| compound | space group | case | functional | remark | calculated band gap E<sub>g</sub> [eV] | observed |
|---|---|---|---|---|---|---|
| SrPb<sub>2</sub>Te<sub>3</sub> | P-3m1, no. 164 | - | rSCAN | - | 1.54 | - |
| CdZn<sub>2</sub>STe<sub>2</sub> | Imm2, no. 44 | - | evGW0@r2SCAN | - | 1.86 | - |
| delafossite CuAlO<sub>2</sub> | R-3m, no. 166 | under biaxial strain of -1% in the (11-20) plane | DD-RSH-CAM | - | 4.36 | - |
| SnGe<sub>3</sub>SeTe<sub>3</sub> | Pm, no. 6 | - | LDA (VWN) | - | 0.27 | - |
| Sn<sub>5</sub>STe<sub>4</sub> | R-3m, no. 166 | - | M08-HX | doubtful | 1.96 | - |
| ZrTiFeAl3 | R3m | - | AM05 | - | 0.00 | - |
| Ga2Al2PAs3 | P3m1 | - | HSE06 | - | 1.85 | - |
| rutile SnO<sub>2</sub> | - | under uniaxial strain of -4.5% in the [110] direction | HSE06 | - | 3.06 | unstrained SnO2 (P42/mnm): band gap = 3.6 eV (bulk) |
| Cd<sub>2</sub>HfSnO<sub>6</sub> | R3, no. 146 | under biaxial strain of -3% in the (0001) plane | rev-vdW-DF2 | - | 2.12 | - |
| Ti<sub>4</sub>ZnCoN<sub>2</sub> | Amm2, no. 38 | under biaxial strain of +2.4% in the (010) plane | HISS | - | 0.00 | - |
| Cd6Te4SSe | Cm | - | r2SCAN50 | - | 3.78 | - |
| kyawthuite (SbBiO<sub>4</sub>) | - | - | HSE06 | - | 3.78 | - |
| AuBiS<sub>2</sub> | R-3m, no. 166 | under biaxial strain of -1.5% in the (0001) plane | DSH | - | 1.72 | - |
| YAu<sub>2</sub>Zn<sub>3</sub> | P6/mmm, no. 191 | - | r2SCAN+rVV10 | - | 0.00 | - |
| Mg<sub>2</sub>Sn<sub>4</sub>Te<sub>2</sub>SSe<sub>3</sub> | Cm, no. 8 | - | HSE06 | doubtful: the k-points may have missed a band edge, or a crossing of bands | 0.22 | - |
| Zn<sub>3</sub>HgS<sub>2</sub>Se<sub>2</sub> | R3m, no. 160 | - | MN15 | - | 3.10 | - |
| SrMgHfPt<sub>2</sub> | I-4m2, no. 119 | - | HSE06 | - | 0.00 | - |
| VRhSb | F-43m | at 2.5 GPa | TASK | - | 0.00 | - |
| MgScNO | P4/mmm, no. 123 | - | TM | - | 0.95 | - |
| WMo<sub>3</sub>Te<sub>8</sub> | Imm2, no. 44 | under biaxial strain of -1.5% in the (010) plane | HSE06 | - | 1.15 | - |
| SrBi<sub>2</sub>O<sub>4</sub> | C2/m, no. 12 | +1.5% biaxial strain in (100), no Poisson relaxation | rVV10 | - | 2.29 | - |
| Ca<sub>2</sub>Cu<sub>2</sub>Sn | Cmmm, no. 65 | with the lattice vectors of Y<sub>2</sub>Cu<sub>2</sub>Sn | r2SCAN | - | 0.00 | - |
| InAl<sub>2</sub>NP<sub>2</sub> | Imm2, no. 44 | - | HISS+SOC | - | 2.21 | - |
| TaNb<sub>2</sub>Si<sub>6</sub> | C222, no. 21 | - | OFR2 | - | 0.00 | - |